DFT results

Formula & Symmetry & Case & Method & Result \\
\hline
osmium aluminum silicide Os$_4$Al$_3$Si & P4/mmm & - & HISS & density of states within about 0.2 eV of the Fermi level 0.444 states/eV per atom; shear modulus (Hill average) 152.2 GPa; Young's modulus (Hill average) 388.5 GPa; elastic constant C11 486.4 GPa; elastic constant C12 201.5 GPa; elastic constant C13 191.8 GPa \\
lanthanum rhodium germanide La$_2$RhGe & Amm2 & - & optB88-vdW & density of states within about 0.2 eV of the Fermi level 0.914 states/eV per atom; mean Fermi velocity 2.770 10⁵ m/s \\
δ-tungsten mononitride & P$\bar{6}$m2 & +2.25% shear strain between [0001] and [1-100] & HISS & density of states within about 0.2 eV of the Fermi level 0.419 states/eV per atom; mean Fermi velocity 8.489 10⁵ m/s; energy relative to the unstrained cell 2.260 meV/atom; shear stress 3.231 GPa \\
Ta-Al-Pt compound TaAlPt$_4$ & F$\bar{4}$3m & - & DFT-LDA & density of states within about 0.2 eV of the Fermi level 0.590 states/eV per atom \\
AsCa$_2$HgN & P4/mmm & on the lattice of Ca2HgNSb & LDA (VWN) & density of states within about 0.2 eV of the Fermi level 0.308 states/eV per atom \\
AlPd2Cu & Fm-3m & - & r²SCAN+rVV10 & density of states within about 0.2 eV of the Fermi level 0.397 states/eV per atom; mean Fermi velocity 7.644 10⁵ m/s \\
Ti-Al compound Ti$_2$Al & P6$_3$/mmc & - & DFT (PBEsol) & density of states within about 0.2 eV of the Fermi level 1.127 states/eV per atom; shear modulus (Hill average) 69.34 GPa; Young's modulus (Hill average) 174.8 GPa; elastic constant C11 220.3 GPa; elastic constant C12 105.0 GPa; elastic constant C13 53.45 GPa \\
Mg-Sc-Sn compound Mg$_2$ScSn & P4/mmm & - & DFT-LDA & density of states within about 0.2 eV of the Fermi level 0.388 states/eV per atom; mean Fermi velocity 6.236 10⁵ m/s \\
Fe$_2$LaPSi & I4mm & - & r²SCAN+rVV10 & density of states within about 0.2 eV of the Fermi level 0.532 states/eV per atom \\
Ba-Cd compound BaCd$_2$ & Fd$\bar{3}$m & - & PBEsol+D3(BJ) & density of states within about 0.2 eV of the Fermi level 0.958 states/eV per atom \\
Ca-Zr-Ni compound CaZr$_2$Ni$_2$ & I4/mmm & on the lattice of CaZr2Ir2 & r²SCAN-L & density of states within about 0.2 eV of the Fermi level 0.824 states/eV per atom \\
CSi$_3$ & P3m1 & at 20 GPa & GAM & density of states within about 0.2 eV of the Fermi level 0.266 states/eV per atom; mean Fermi velocity 9.627 10⁵ m/s; Drude plasma energy (mean over directions) 8.679 eV; Drude plasma energy (in the basal plane) 9.073 eV; Drude plasma energy (along c) 7.833 eV; resistivity times mean free path, ρλ (mean over directions) 7.479 10⁻¹⁶ Ω m² \\